First-principles data

- Sn4Ge3C [P-43m]: AM05 (remark: doubtful: it includes the strain energy of another functional's geometry) energy of mixing from SnC and SnGe in the F-43m structure 147.0 meV/atom